monoclinic ordered W0.125Mo0.875N (space group Cm), pressure: 9 GPa
functional: PBE
cell volume per atom: 9.9 A^3/atom

tetragonal Cd1 Fe1 Ir1 Pb1 (space group P4mm)
functional: SevenNet-l3i5 (machine-learned potential)
Hill-averaged shear modulus GH: 17.26 GPa
Young's modulus (Voigt–Reuss–Hill average): 49.54 GPa
c11: 140.9 GPa
c12: 126.3 GPa
c13: 118.7 GPa
c33: 136.3 GPa